DFT results

At the r2SCAN+rVV10 level, Ta4MoSe10 (space group R3m) shows a modulus of the Ta atomic spin moment with SO coupling of 0.32 μ_B and a total spin mag. moment incl. SO coupling of 2.56 μB per formula unit. According to r²SCAN, Ba2YPuO6 (space group C2/m) has a modulus of the Pu atomic spin moment with SO coupling of 2.55 μ_B. According to r²SCAN, GaAmO3 (space group P6_3/mmc) has a modulus of the Am atomic spin moment with SO coupling of 5.21 μ_B. At the r2SCAN+U level, Na2NpVO6 (space group C2/m) shows a modulus of the Np atomic spin moment with SO coupling of 0.92 μ_B and a modulus of the V atomic spin moment with SO coupling of 0.76 μ_B. According to r²SCAN, LaCoSn (space group C2/m) has a modulus of the Co atomic spin moment with SO coupling of 0.77 μ_B. At the r2SCAN+rVV10 level, LaIn2PuTe4 (space group P2/m) shows a modulus of the Pu atomic spin moment with SO coupling of 4.84 μ_B. At the r2SCAN+rVV10 level, Mn2CrVTe6 (space group R3) shows a modulus of the Mn atomic spin moment with SO coupling of 4.04 μ_B, a modulus of the Cr atomic spin moment with SO coupling of 3.27 μ_B, a modulus of the V atomic spin moment with SO coupling of 2.26 μ_B, a modulus of the Te atomic spin moment with SO coupling of 0.16 μ_B and a total spin mag. moment incl. SO coupling of 13.17 μB per formula unit. According to r²SCAN, Mn4Pd7Au (space group P-1) has a modulus of the Mn atomic spin moment with SO coupling of 4.14 μ_B.